## O vacancy near the interface of monoclinic HfO2(001) on amorphous SiO2, d = 3.4 Å from interface 1 into the monoclinic HfO2 layer, site with 3 Hf nearest neighbours
HISS results
remark: one site in one model; the defect moves or rebonds away from this site; the same calculation in HSE06 missed its lab check
trap energy above the monoclinic HfO2 valence band, +2/0 transition: 5.05 eV